First-principles data

HISS gives P on Si's site next to interstitial H in β-Si3N4 [P63/m] (net spin 0 μB at charge +2 and 1 μB at charge +1, in a metastable form at charge +1) (remark: one charge is never the lowest (negative U); the pair isn't bound at some charges; such values missed their lab check) a FWHM at 0 K of the luminescence from electron capture by a centre of charge +2 of 0.44 eV and a full width at half maximum of the emission band at 0 K for hole capture at charge +1 of 0.86 eV.

HSE06 predicts that interstitial zinc in Si (charge +1, spin 1/2, about Td symmetry, nucleus: Si with 4 Si at 2.36 Å, 7.08 Å from the atom with the most spin, mean of 4 alike) (remark: probably depends on the cell's size; the isotropic part lacks core polarization) has a ²⁹Si principal hyperfine coupling constant (smallest in magnitude) of -2.46 MHz, a ²⁹Si A-tensor principal component of second-largest magnitude of -2.48 MHz and a largest-magnitude principal value of the ²⁹Si hyperfine tensor of -2.48 MHz.

r2SCAN+rVV10 gives scandium- and tantalum-doped TiO2 anatase (1 Sc and 1 Ta in place of titanium in 8 formula units) (lowest-energy configuration found, relaxed to zero stress, space group P-42m) (remark: not checked against measurements) an effective coordination number (ECN) of scandium of 5.8, a maximum Sc displacement from the ideal position of 0.00 angstrom, an average distance from Ta to its bonded neighbors of 1.963 angstrom, a smallest nearest-neighbor distance around Ta of 1.929 angstrom, an effective coordination number (ECN) of tantalum of 5.8 and a maximum Ta displacement from the ideal position of 0.00 angstrom.

HSE06 gives fluorine substituting for oxygen in amorphous InGaZnO4 (oxygen position formerly bound to gallium at 1.86 and 1.90 Å, zinc at 2.06 Å and indium at 2.29 Å, Fermi level at the bottom of the conduction band, relative to half a molecule each of F2 and O2) (remark: a learned potential made the glass; not checked against measurements; one site in one model) an energy of formation for charge state +1 of -0.40 eV.

ωB97M-V//PBE0-D3(BJ) predicts that the gas-phase reaction Se(NEt2)2 → Se(NHEt)(NEt2) + C2H4 (remark: not checked against measurements) has a ΔH_298K for the reaction of 78.2 kJ/mol, a ΔG (298 K, 1 bar) of 26 kJ/mol, a ΔG (500 K, 1 bar) of -10 kJ/mol and a ΔG (700 K, 1 bar) of -45 kJ/mol.

r2SCAN-D4/SMD//B3LYP-D4 gives the aqueous cleavage of the Si-O bond of Si(OH)F2-OSiH3 (a cluster model of SiO2) by water (helped by acetic acid) (3 further explicit waters, etchant at 1 mol/L, associative path) (remark: this method missed its lab check; in ωB97M-V/SMD it lies below a neighboring minimum, so is no barrier from that side) a relative Gibbs energy of TS4 (Si-O bond breaking, 25 °C, separated reactants set to zero) of 33.5 kJ/mol.

r2SCAN on r2SCAN+rVV10 geometries predicts that a Si atom (in C6H14NSi; bonded to N and 2 C, and to O of the surface) of the adsorbed product of the step O-H* + SiMe3(NC4H8) → O-SiMe2(NC4H8)* + CH4 on (101) surface of α-cristobalite SiO2 with a single-silanol density of 4.9 nm⁻² (coverage = 0.61/nm2) (remark: the product may have lower forms) has a ground-state Bader charge of Si of 2.97 e, a QTAIM charge of Si in the presence of the core hole, including the hole's charge of 2.50 e and an increase in the adsorbate's Bader electron population with the core hole (an overestimate of the charge transfer) of 0.21.

HSE06 band edges on the r2SCAN+rVV10 line-up predicts that a hexagonal wurtzite Al0.67Sc0.33N(0001) slab between the N-terminated (111) surfaces of two VN electrodes shorted together (8 cation layers thick, ordered alloy with minority cations in zigzag chains, rock-salt VN strained to match the film, abrupt interfaces, single domain) (remark: this method missed its lab check; an electrode reconstructed; sensitive to spin) has a Φ_n (P pointing away from the interface) of 2.63 eV, a φ_Bn at the interface where P points from the film into the electrode of 2.57 eV, a hole barrier height for polarization directed away from the interface of 1.48 eV and a hole injection barrier at the electrode to which the polarization points of 1.53 eV.